First-principles data

SiH3(NMe2) adsorbed on fluorinated monoclinic HfO2(-111), with 18.3 F per nm², coverage 0.76 per nm², intact by r²SCAN+rVV10 (remark: the surface is metastable, as it has a lower form; a bond of the surface opens) → net charge of the adsorbed species by Bader partitioning 0.20 e, adsorption-induced vacuum level shift -0.87 eV